Calculated properties

Formula, Space group, Theory, Softest optical mode frequency at q = 0 (negative if unstable) [1/cm]
Zr₃TiC₂Pb₂, "P3m1, trigonal", PET-MAD-S 1.6 (machine-learned potential), 41.87
Hf2TaPdSi4, Pmm2, MACE-MPA-0 (machine-learned potential), 17.81